DFT results

When Ac2CoSi in P-6m2 is calculated with r²SCAN+rVV10, the ΔEf is -0.34 eV/atom.
We ran r²SCAN on BaB3N4H in Pnma, No. 62 and found that its ΔEf is -1.17 eV/atom.